We ran r2SCAN+rVV10 on the band of the rock of CH3 bonded to Si (the highest in wavenumber of 3 such; 2 modes per cell) at the reacting site after the step O-H* + SiMe3Cl → O-SiMe2Cl* + CH4 on amorphous SiO$_{2}$ surface model (OH coverage = 4.1 nm⁻²) (1.5 nm² cell) (remark: such values missed their lab check in r2SCAN+rVV10; one small patch, and a learned potential made the glass; the product may have lower forms) and found that its lowest harmonic normal-mode frequency within the band is 837 cm^-1, its harmonic wave number of the uppermost mode in the band is 870 cm^-1, its harmonic wavenumber for polarization perpendicular to the surface is 848 cm^-1 and its harmonic frequency for in-plane polarization is 842 cm^-1.
When the band of the bend of SiH bonded to three Si (6 modes per cell) at the reacting site before the step Si-H* + Hf(NEtMe)4 → Si-Hf(NEtMe)3* + HNEtMe on dimerized Si(100) slab (2×1 reconstruction, one terminal H per dimer atom) (1.2 nm² cell) is calculated with r2SCAN+rVV10, the lowest harmonic normal-mode frequency within the band is 612 cm^-1 and the harmonic wave number of the uppermost mode in the band is 623 cm^-1.